Simulation summary

- vanadium oxide (V2O5) (space group C2/m, monoclinic): r2SCAN+rVV10 shear modulus 40 GPa, Young's modulus 102 GPa
- Rh3AgSn2 intermetallic (space group C2/m, monoclinic): DFT (r2SCAN) shear modulus 55 GPa, Young's modulus 149 GPa
- In3Sc3Se4S2 (space group P-3m1, trigonal): r2SCAN+rVV10 shear modulus 29 GPa, Young's modulus 73 GPa
- gallium tantalum fluoride (GaTaF6) (space group Ia-3, cubic): DFT (r2SCAN) shear modulus 8 GPa, Young's modulus 21 GPa
- titanium sulfide (TiS) (space group Pmmn, orthorhombic): r2SCAN+rVV10 shear modulus 91 GPa, Young's modulus 223 GPa
- magnesium ruthenium sulfide (Mg15RuS16) (space group Im-3m, cubic): r2SCAN+rVV10 shear modulus 59 GPa, Young's modulus 143 GPa
- Sn3O4F4 (space group P21/c, monoclinic): r2SCAN+rVV10 shear modulus 32 GPa, Young's modulus 84 GPa
- lithium lanthanum arsenide (Li3LaAs2) (space group R-3m, rhombohedral): DFT (r2SCAN) shear modulus 32 GPa, Young's modulus 79 GPa